Simulation summary

RPBE//r2SCAN+rVV10 run on amorphous SiO2 with an OH coverage of 4.1 nm⁻², etch step (*O)SiF3 + HF(g) → *OH + SiF4(g) (HF breaking the last Si-O back bond, with a neighbouring group of the surface as the proton's relay; once the site has reacted with 1 HF), initial bond lengths at one Si site: Si–F 1.56, 1.57, 1.57 Å, Si–O 1.59 Å, cell area 1.45 nm² (remark: r2SCAN+rVV10 missed its lab check on barriers; a higher saddle may lie on the way; a lower path may exist; one patch of a glass that a learned potential made; one site of one small amorphous model; the saddle covers only a later part of the step; the surface is metastable, as it has a lower form) finished: activation barrier (from the adsorbed state) = 2.77 eV, transition-state energy (relative to the separated reactants) = 2.38 eV
rev-vdW-DF2//r2SCAN+rVV10 run on Si(111) terminated with one H per outermost Si atom, etch step (*Si)SiBr3 → *SiBr + SiBr2(g) (SiBr2 leaving), surface area of 1.15 nm² per cell (remark: r2SCAN+rVV10 missed its lab check on barriers) finished: activation barrier = 1.48 eV, reverse barrier (from the adsorbed products) = 0.30 eV, overall barrier (largest rise from any state to a later one, desorption included) = 1.51 eV